Simulation summary

Calculations on monoclinic Hf2MnSe3S3 (space group Cm) with rVV10 yield a mean distance from the Hf site to its 6 nearest neighbours of 2.613 Å. Calculations on monoclinic HfGa2F8 (space group C2/m) with hybrid DFT (HSE06) yield a mean distance from the Hf site to its 6 nearest neighbours of 1.995 Å. With rVV10, we obtain for monoclinic HfV2SnS8 (space group P2/m) a mean distance from the Hf site to its 6 nearest neighbours of 2.553 Å. Calculations on monoclinic HfCrNb2C4 (space group C2/m) with DFT-PBEsol yield a mean distance from the Hf site to its 6 nearest neighbours of 2.238 Å. With DFT (r2SCAN), we obtain for monoclinic HfW2TaC4 (space group C2/m) a mean distance from the Hf site to its 6 nearest neighbours of 2.254 Å. With HSE06+D3, we obtain for monoclinic HfPtSSe3 (space group Pm) a mean distance from the Hf site to its 6 nearest neighbours of 2.629 Å. Calculations on monoclinic HfPt2S2Se4 (space group Cm) with HSE06+D3 yield a mean distance from the Hf site to its 6 nearest neighbours of 2.593 Å. With rev-vdW-DF2, we obtain for monoclinic Hf2S3Se (space group C2/m) a mean distance from the Hf site to its 6 nearest neighbours of 2.576 Å. Calculations on TaWHf2C4 (space group C2/m) with DFT-PBEsol yield a mean distance from the Hf site to its 6 nearest neighbours of 2.277 Å. With r²SCAN+D3(BJ), we obtain for Hf3S3Se2Te (space group Cm) a mean distance from the Hf site to its 6 nearest neighbours of 2.654 Å. With r²SCAN+rVV10, we obtain for NbHfPt2S8 (space group C2/m) a mean distance from the Hf site to its 6 nearest neighbours of 2.533 Å. With r²SCAN+D3(BJ), we obtain for monoclinic HfTi2Se6 (space group C2/m) a mean distance from the Hf site to its 6 nearest neighbours of 2.640 Å.